Crystal  Symmetry  Theory  Volume [Å³/atom]
Ac6PtI10  P-1  r2SCAN+rVV10  46
HfZn  R-3m  DFT (r2SCAN)  18
ordered In₀.₅Ga₀.₅As  F4̄3m, cubic  hybrid DFT (HSE06)  26
intermetallic RbNi₆In₄  P3̄m1, trigonal  r2SCAN+rVV10  18
Ca₆Y₂O₉ (calcium yttrium oxide)  P3̄1m, trigonal  DFT (r2SCAN)  15
TlY16BiNi14O56  C2/m  r2SCAN+U  11
NaCu₃O₄ (sodium copper oxide)  Pm3̄n, cubic  r2SCAN+U+rVV10  10
Lu₄GaTe₃ (lutetium gallium telluride)  P2/c, monoclinic  DFT (r2SCAN)  27
BaCaY₂F₁₀ (barium calcium yttrium fluoride)  Cc, monoclinic  r2SCAN+rVV10  14
BeCu₂GeS₄  Pmn2₁, orthorhombic  hybrid DFT (HSE06)  17
ZnBeTe₂ (zinc beryllium telluride)  R3m, rhombohedral  HSE06+D3  24
CoTi₂Te₄ (cobalt titanium telluride)  P2/c, monoclinic  DFT (r2SCAN)  24